Simulation summary

With vdW-DF-cx, we obtain for ScHfTe4 (P2/m) a density of states within about 0.2 eV of the Fermi energy of 0.371 states/eV per atom.

With HSE06 hybrid DFT, we obtain for the (110) surface plane of Y4TaN5 (I4) (5.3 Å film) a density of states within about 0.2 eV of the Fermi energy of 0.410 states/eV per atom.

Calculations on Cr8Ru (I4/mmm) with r2SCAN meta-GGA yield a density of states within about 0.2 eV of the Fermi energy of 0.872 states/eV per atom, a Voigt–Reuss–Hill shear modulus of 134.8 GPa, an E_Hill of 349.1 GPa, an elastic tensor component C11 of 506.8 GPa, an elastic tensor component C12 of 177.9 GPa and an elastic tensor component C13 of 164.5 GPa.

Calculations on the (100) surface plane of HfMn2P2 (I4/mmm) (5.7 Å film) with HSE06 hybrid DFT yield a density of states within about 0.2 eV of the Fermi energy of 0.364 states/eV per atom, an electron spin polarization in an energy window around EF of -0.14 % and a largest local magnetic moment (spin contribution) of 3.773 μ_B.

Calculations on La4Ga2Al (R-3m) with GGA-PBEsol yield a density of states within about 0.2 eV of the Fermi energy of 1.001 states/eV per atom, an elastic tensor component C11 of 63.67 GPa, an elastic tensor component C12 of 50.33 GPa, an elastic tensor component C13 of 23.67 GPa, an elastic tensor component C33 of 85.92 GPa and an elastic tensor component C44 of 9.20 GPa.

With r2SCAN+SOC, we obtain for SrLa2 (I4/mmm) a density of states within about 0.2 eV of the Fermi energy of 1.203 states/eV per atom and a mean Fermi speed of 2.872 10⁵ m/s.

Calculations on the (100) surface of MgZrRh (P4/nmm) (9.7 Å film) with DFT-LDA yield a density of states within about 0.2 eV of the Fermi energy of 0.641 states/eV per atom.

With HSE06 hybrid DFT, we obtain for the (100) surface plane of La2Ni2Au (Cmmm) (7.8 Å film) a density of states within about 0.2 eV of the Fermi energy of 0.558 states/eV per atom.

Calculations on a (110) film of ZrTiCoPd (about 8 Å thick (on the ordered crystal's own axes), with Fe for the outermost Co) with GGA-PBEsol yield a density of states within about 0.2 eV of the Fermi energy of 0.819 states/eV per atom.

With r2SCAN meta-GGA, we obtain for V2GeO6 (C2/m) a density of states within about 0.2 eV of the Fermi energy of 0.353 states/eV per atom, an electron spin polarization in an energy window around EF of 100 % and a largest local magnetic moment (spin contribution) of 0.899 μ_B.

Calculations on the (001) surface plane of Ba8AuIn2 (C2/m) (7.6 Å film) with GGA-PBEsol yield a density of states within about 0.2 eV of the Fermi energy of 1.151 states/eV per atom.

Calculations on AuIn2Sn2Sb (R-3m) with r2SCAN+SOC yield a density of states within about 0.2 eV of the Fermi energy of 0.383 states/eV per atom.

Calculations on the (11-20) surface plane of SrZn3 (R-3m) (8.6 Å film) with r2SCAN+SOC yield a density of states within about 0.2 eV of the Fermi energy of 0.457 states/eV per atom.

With GGA-PBEsol, we obtain for Y2NiZn (P4/mmm) a density of states within about 0.2 eV of the Fermi energy of 0.606 states/eV per atom, a mean Fermi speed of 4.645 10⁵ m/s, a Voigt–Reuss–Hill shear modulus of 36.06 GPa, an E_Hill of 93.90 GPa, an elastic tensor component C11 of 130.8 GPa and an elastic tensor component C12 of 55.66 GPa.

Calculations on the (110) surface plane of Ir8Ni (I4/mmm) (11.4 Å film) with DFT-LDA yield a density of states within about 0.2 eV of the Fermi energy of 1.271 states/eV per atom.

Calculations on the (11-20) surface of BaIr2PdGa4 (R-3m) (4.3 Å film) with BEEF-vdW yield a density of states within about 0.2 eV of the Fermi energy of 0.662 states/eV per atom.

With r2SCAN+SOC, we obtain for the (100) surface of Nb2Ti3C5 (C2/m) (8.9 Å film) a density of states within about 0.2 eV of the Fermi energy of 0.322 states/eV per atom.

With GGA-PBEsol, we obtain for the (010) surface plane of honeycomb Li2IrO3 (4.2 Å film) a density of states within about 0.2 eV of the Fermi energy of 0.963 states/eV per atom.

With r2SCAN+SOC, we obtain for the (10-10) surface plane of PdAuIn2 (P-3m1) (10.9 Å film) a density of states within about 0.2 eV of the Fermi energy of 0.450 states/eV per atom.

Calculations on the (10-10) surface of Ti3MoAl2 (P-3m1) (11.6 Å film) with r2SCAN+rVV10 yield a density of states within about 0.2 eV of the Fermi energy of 0.647 states/eV per atom.

Calculations on the (001) surface plane of AgS2 (Pa-3) (15.3 Å film) with BEEF-vdW yield a density of states within about 0.2 eV of the Fermi energy of 0.513 states/eV per atom.

Calculations on the (101) surface of Ta4RhCo (P4/mcc) (3.9 Å film) with GGA-PBEsol yield a density of states within about 0.2 eV of the Fermi energy of 1.077 states/eV per atom.

With r2SCAN meta-GGA, we obtain for the (010) surface plane of VNiSi (Pnma) (5.3 Å film) (remark: doubtful) a density of states within about 0.2 eV of the Fermi energy of 0.575 states/eV per atom, an electron spin polarization in an energy window around EF of 24.24 % and a largest local magnetic moment (spin contribution) of 2.255 μ_B.

Calculations on the (100) surface plane of Ba2Bi (I4/mmm) (5.2 Å film) with GGA-PBEsol yield a density of states within about 0.2 eV of the Fermi energy of 1.621 states/eV per atom.